According to r2SCAN+D3(BJ), AsS<sub>4</sub>Sc (space group #2) has an electron effective mass of 1.00 m_e.
According to r2SCAN+D3(BJ), Sb substituting for Se in 1T-VSe2 (space group P-3m1) (1 in 18) has a density of states within about 0.4 eV of the Fermi level of 0.587 states/eV per atom, a spin polarisation near the Fermi level of 64.92 %, a net spin moment of the cell of 9.966 μB and a largest spin moment on one atom of 1.476 μB.